Computed values

We ran PET-OMAD-S (machine-learned potential) on InScY2N4 (space group I4/mmm) and found that its polycrystalline shear modulus in the Voigt-Reuss-Hill approximation is 108.2 GPa, its Young's modulus (Voigt–Reuss–Hill average) is 265.5 GPa, its C11 is 305.8 GPa, its C12 is 88.21 GPa, its C13 is 95.45 GPa and its C33 is 291.9 GPa.
We ran SevenNet-l3i5 (machine-learned potential) on LiBa2CuO4 (space group P4/mmm) and found that its polycrystalline shear modulus in the Voigt-Reuss-Hill approximation is 40.65 GPa, its Young's modulus (Voigt–Reuss–Hill average) is 103.1 GPa, its C11 is 173.4 GPa, its C12 is 31.08 GPa, its C13 is 30.73 GPa and its C33 is 140.2 GPa.
When Hg6S5Se (space group P3m1) is calculated with PET-MAD-S 1.6 (machine-learned potential), the polycrystalline shear modulus in the Voigt-Reuss-Hill approximation is 12.47 GPa, the Young's modulus (Voigt–Reuss–Hill average) is 34.64 GPa, the C11 is 70.14 GPa, the C12 is 47.02 GPa, the C13 is 38.87 GPa and the C33 is 80.98 GPa.
We ran SevenNet-0 (machine-learned potential) on InZr4C2S (space group P-6m2) and found that its polycrystalline shear modulus in the Voigt-Reuss-Hill approximation is 49.17 GPa, its Young's modulus (Voigt–Reuss–Hill average) is 130.8 GPa, its C11 is 191.1 GPa, its C12 is 86.93 GPa, its C13 is 101.0 GPa and its C33 is 199.8 GPa.
We ran PET-OMat-S (machine-learned potential) on TaHfGe4 (space group C2/m) and found that its polycrystalline shear modulus in the Voigt-Reuss-Hill approximation is 53.73 GPa, its Young's modulus (Voigt–Reuss–Hill average) is 139.3 GPa, its Poisson's ratio from the Hill-averaged bulk and shear moduli is 0.297, its longitudinal wave velocity of the polycrystalline aggregate is 4.239 km/s, its S-wave velocity of the polycrystalline material is 2.279 km/s and its Debye temperature from elastic constants is 292.4 K.
We ran r2SCAN meta-GGA on indium niobate (space group Cmcm) and found that its polycrystalline shear modulus in the Voigt-Reuss-Hill approximation is 36.37 GPa, its Young's modulus (Voigt–Reuss–Hill average) is 93.99 GPa, its Poisson's ratio from the Hill-averaged bulk and shear moduli is 0.292, its longitudinal wave velocity of the polycrystalline aggregate is 4.941 km/s and its S-wave velocity of the polycrystalline material is 2.677 km/s.
We ran SevenNet-l3i5 (machine-learned potential) on Ir7Fe (space group Fm-3m) (remark: not the ground state) and found that its polycrystalline shear modulus in the Voigt-Reuss-Hill approximation is 131.4 GPa, its Young's modulus (Voigt–Reuss–Hill average) is 346.9 GPa, its C11 is 425.1 GPa, its C12 is 269.6 GPa, its C44 is 186.7 GPa and its Poisson's ratio from the Hill-averaged bulk and shear moduli is 0.320.
When Cu2CdSnSeS3 (space group Cm) is calculated with MACE-MPA-0 (machine-learned potential), the polycrystalline shear modulus in the Voigt-Reuss-Hill approximation is 20.37 GPa, the Young's modulus (Voigt–Reuss–Hill average) is 54.61 GPa, the highest Gamma-point phonon wavenumber of the calculated cell is 306.9 cm-1, the mixing enthalpy with respect to I-42m Cu2CdSnSe4 and I-42m Cu2CdSnS4 is 0.091 meV/atom, the Poisson's ratio from the Hill-averaged bulk and shear moduli is 0.341 and the longitudinal wave velocity of the polycrystalline aggregate is 4.149 km/s.
We ran SevenNet-0 (machine-learned potential) on CdBaSr2 (space group P4mm) and found that its polycrystalline shear modulus in the Voigt-Reuss-Hill approximation is 6.07 GPa, its Young's modulus (Voigt–Reuss–Hill average) is 15.99 GPa, its C11 is 26.87 GPa, its C12 is 8.12 GPa, its C13 is 11.31 GPa and its C33 is 17.41 GPa.
We ran DFT-LDA on CuAgHgGeS4 (space group I-4) and found that its polycrystalline shear modulus in the Voigt-Reuss-Hill approximation is 23.61 GPa, its Young's modulus (Voigt–Reuss–Hill average) is 64.42 GPa, its highest Gamma-point phonon wavenumber of the calculated cell is 368.0 cm-1, its mixing enthalpy with respect to I-42m Cu2HgGeS4 and I-42m Ag2HgGeS4 is -1.535 meV/atom, its Poisson's ratio from the Hill-averaged bulk and shear moduli is 0.364 and its longitudinal wave velocity of the polycrystalline aggregate is 4.340 km/s.
We ran PET-OMat-S (machine-learned potential) on ordered SrMg0.5Zn0.5 (space group R3m) and found that its polycrystalline shear modulus in the Voigt-Reuss-Hill approximation is 8.86 GPa, its Young's modulus (Voigt–Reuss–Hill average) is 22.57 GPa, its C11 is 31.65 GPa, its C12 is 12.94 GPa, its C13 is 10.37 GPa and its C33 is 22.06 GPa.
When Nb2Ba2O7 (space group C2/m) is calculated with PET-OMAD-S (machine-learned potential), the polycrystalline shear modulus in the Voigt-Reuss-Hill approximation is 16.18 GPa, the Young's modulus (Voigt–Reuss–Hill average) is 43.93 GPa, the Poisson's ratio from the Hill-averaged bulk and shear moduli is 0.357, the longitudinal wave velocity of the polycrystalline aggregate is 4.120 km/s, the S-wave velocity of the polycrystalline material is 1.940 km/s and the Debye temperature from elastic constants is 239.1 K.
When Sb3O4I (space group P4/mmm) is calculated with MACE-MPA-0 (machine-learned potential), the polycrystalline shear modulus in the Voigt-Reuss-Hill approximation is 31.27 GPa, the Young's modulus (Voigt–Reuss–Hill average) is 82.66 GPa, the C11 is 137.4 GPa, the C12 is 81.78 GPa, the C13 is 42.43 GPa and the C33 is 106.4 GPa.
When MgCd3S2Te2 (space group R3m) is calculated with PET-OMAD-S (machine-learned potential), the polycrystalline shear modulus in the Voigt-Reuss-Hill approximation is 14.48 GPa, the Young's modulus (Voigt–Reuss–Hill average) is 39.37 GPa, the C11 is 69.62 GPa, the C12 is 36.41 GPa, the C13 is 32.98 GPa and the C33 is 77.18 GPa.
When Sn6Zr (space group Fm-3m) is calculated with AM05, the polycrystalline shear modulus in the Voigt-Reuss-Hill approximation is 15.94 GPa, the Young's modulus (Voigt–Reuss–Hill average) is 44.25 GPa, the C11 is 75.74 GPa, the C12 is 61.23 GPa, the C44 is 26.78 GPa and the Poisson's ratio from the Hill-averaged bulk and shear moduli is 0.388.
When Sn2Ir2Zn (space group P-3m1) is calculated with MACE-MPA-0 (machine-learned potential), the polycrystalline shear modulus in the Voigt-Reuss-Hill approximation is 43.63 GPa, the Young's modulus (Voigt–Reuss–Hill average) is 118.0 GPa, the C11 is 170.3 GPa, the C12 is 102.6 GPa, the C13 is 103.5 GPa and the C33 is 257.5 GPa.